Calculated properties

Task: estimate the DFT (r2SCAN) result for a (112) slab of tantalum germanide Ta$_{2}$Ge (space group I4/mcm) (outermost layer Ta, subsurface Ta$_{2}$Ge$_{2}$).
Answer: tensile surface stress averaged over directions 1.0 N/m